With HISS, we obtain for a (001)-oriented surface of Ti2Nb in I4/mmm (8.7 Å slab) a density of states within about 0.2 eV of the Fermi level of 0.941 states/eV per atom. Calculations on ScHfN2 in P4/mmm with optB86b-vdW yield a density of states within about 0.2 eV of the Fermi level of 0.214 states/eV per atom and a mean Fermi velocity of 9.037 10⁵ m/s. With DFT-r2SCAN, we obtain for a (100)-oriented surface of KAgF5 in C2/m (12.7 Å slab) a density of states within about 0.2 eV of the Fermi level of 0.068 states/eV per atom. Calculations on a (10-11)-oriented surface of Mo6Cr7 in R-3m (8.2 Å slab) with DFT-PBEsol yield a density of states within about 0.2 eV of the Fermi level of 1.196 states/eV per atom. With r²SCAN+SOC, we obtain for a (100)-oriented surface of NpCuPO in P4/nmm (3.7 Å slab) (remark: doubtful: the cells may be in different spin or electronic states, so their differences needn't come from the stated change) a density of states within about 0.2 eV of the Fermi level of 0.560 states/eV per atom and a largest orbital moment on one atom, in size of 1.307 μB. Calculations on a (10-10)-oriented surface of Zr3CuAl3Si2 in P-62m (5.8 Å slab) with TASK yield a density of states within about 0.2 eV of the Fermi level of 0.578 states/eV per atom. Calculations on a (100)-oriented surface of Pd4Au3Al in I4/mmm (10.2 Å slab) with WC yield a density of states within about 0.2 eV of the Fermi level of 0.319 states/eV per atom. Calculations on the (10-11) surface of Rh4Co in R-3m (4.6 Å film) with DFT-r2SCAN yield a density of states within about 0.2 eV of the Fermi level of 1.289 states/eV per atom, a spin polarisation near the Fermi level of -23.99 % and a largest spin moment on one atom of 2.248 μB.